First-principles data

According to r²SCAN, PbCdSnS3 (space group P3m1, No. 156) ((0001)-plane biaxial strain: +0.75%) has an E_strain of 0.773 meV atom⁻¹ and a direction-averaged in-plane stress σ_ip (positive for tension) of 0.704 GPa. At the AM05 level, pyrite-type MgO2 (under uniaxial strain of +1.5% in the [001] direction) shows an E_strain of 1.239 meV atom⁻¹ and a σ_uniaxial (tensile > 0) of 3.095 GPa. At the LDA level, ordered Ga0.4Al0.6P0.8As0.2 (space group Imm2, No. 44) ((010)-plane biaxial strain: -1.2%) shows an E_strain of 3.424 meV atom⁻¹ and a direction-averaged in-plane stress σ_ip (positive for tension) of -2.197 GPa. According to r²SCAN, γ-CsPbI3 (+1% equibiaxial strain in (001), other strain components zero) has an E_strain of 0.835 meV atom⁻¹ and a direction-averaged in-plane stress σ_ip (positive for tension) of 0.275 GPa.